Calculations on NiFe (space group #160) with PBEsol yield a density of states N(E) averaged over approximately EF ± 0.4 eV of 1.160 states/eV per atom, a spin polarization P close to the Fermi level of -30.11 % and a largest atomic spin magnetic moment of 2.483 μ_B. In the lab, Fe0.5Ni0.5 (alloy, Fm-3m) shows an ordered moment of 2.54 μB (single crystal, for Fe, 300 K, disordered, neutron scattering). With r2SCAN+rVV10, we obtain for an Au_Co center (site 5 of 5) in Ru2Co5Cu5 (space group #156) (6.67% Au) a density of states N(E) averaged over approximately EF ± 0.4 eV of 0.677 states/eV per atom, a spin polarization P close to the Fermi level of -17.82 %, a net spin magnetization integrated over the cell of 26.44 μ_B and a largest atomic spin magnetic moment of 1.956 μ_B. Calculations on a La_Cu (q = 0) center (9-fold site) in MgLaCu (space group #189) (27-atom cell) with PBEsol yield a density of states N(E) averaged over approximately EF ± 0.4 eV of 0.866 states/eV per atom. Calculations on a Tl_Al center in Co2AlSi2 (space group #164) (1 in 6) with HSEsol yield a density of states N(E) averaged over approximately EF ± 0.4 eV of 0.225 states/eV per atom. Calculations on tantalum triselenide (space group #11) with MS1 yield a density of states N(E) averaged over approximately EF ± 0.4 eV of 0.178 states/eV per atom. Calculations on elemental tantalum (space group #227) with HSE06 yield a density of states N(E) averaged over approximately EF ± 0.4 eV of 0.980 states/eV per atom. With BEEF-vdW, we obtain for CuHg3Co4S8 (space group R-3m) a density of states N(E) averaged over approximately EF ± 0.4 eV of 0.455 states/eV per atom. With r2SCAN+SOC, we obtain for an As_Te center (next to 1 Sn, 1 Ti and 1 Zr) in Zr2TiSnTe8 (space group #10) (1 in 16) a density of states N(E) averaged over approximately EF ± 0.4 eV of 0.406 states/eV per atom. Calculations on Fe substituting for Ni in Sr2NiCuSb2 (space group P-6m2) (1 in 4) with optPBE-vdW (remark: doubtful) yield a density of states N(E) averaged over approximately EF ± 0.4 eV of 0.443 states/eV per atom. With TM, we obtain for a Nb_Sr (q = 0) center in ordered SrTa0.5Nb0.5O3 (space group #123) (40-atom cell) a density of states N(E) averaged over approximately EF ± 0.4 eV of 0.236 states/eV per atom. With r²SCAN, we obtain for a Sb_P center (next to 2 Sc and 4 Zr) in ScZrP2 (space group #123) (1 in 16) a density of states N(E) averaged over approximately EF ± 0.4 eV of 0.324 states/eV per atom. Calculations on a Bi_Nb center (site 1 of 2) in HfNbN2 (space group #187) (1 in 12) with r2SCAN+SOC yield a density of states N(E) averaged over approximately EF ± 0.4 eV of 0.285 states/eV per atom. Calculations on a Ga_In center (site 1 of 3) in CoIn6 (space group #123) (1 in 24) with HSEsol yield a density of states N(E) averaged over approximately EF ± 0.4 eV of 0.492 states/eV per atom. Calculations on MnFeGe (space group #62) with r²SCAN yield a density of states N(E) averaged over approximately EF ± 0.4 eV of 0.357 states/eV per atom, a spin polarization P close to the Fermi level of -24.01 % and a largest atomic spin magnetic moment of 3.176 μ_B. Calculations on a v_Ta (q = 0) center in ordered Ta0.5Nb0.5WS4 (space group #187) (48-atom cell) with rVV10 yield a density of states N(E) averaged over approximately EF ± 0.4 eV of 0.343 states/eV per atom. Calculations on a Si_As center in Sb4AsTe7 (space group #164) (1 in 4) with rVV10 yield a density of states N(E) averaged over approximately EF ± 0.4 eV of 0.356 states/eV per atom.